Simulation summary

Within DFT (r2SCAN), monoclinic RhLiSi$_{2}$O$_{6}$ in C2/c, no. 15 is found to have a volume of 10.4 Å³ per atom.